Computed values

1. (112̄0)-oriented ordered Ga₀.₅Al₀.₅As surface (P3m1, #156), 12.0 Å thick film: r²SCAN theoretical smallest direct gap 1.798 eV